Simulation summary

[r2SCAN meta-GGA] Ta2GaN [P63/mmc, No. 194], dilute-limit P incorporation: ΔH_sol(P on N site) = 1.17 eV, ΔH_sol(P on N site) at saturation = 2.68 eV, ΔV per P-for-N substitution = 12.0 Å3
[r2SCAN meta-GGA] ScHf5N6 [C2/m, No. 12], dilute-limit P incorporation: ΔH_sol(P on N site) = 0.09 eV, ΔH_sol(P on N site) at saturation = 2.59 eV, ΔV per P-for-N substitution = 12.2 Å3